DFT results

Crystal; Space group; Case; Functional; Result
CsKZnSn; P21/m; neutral Sn vacancy, 32-atom cell; DFT-r2SCAN; "calculated max. energy gap near E_F 0.262 eV; calculated E_gap (HOMO-LUMO) 0.143 eV"
B2O3-I; -; neutral interstitial F, supercell of 45 atoms, under boron-rich conditions; SevenNet-l3i5 (machine-learned potential); ΔE_f 0.1 eV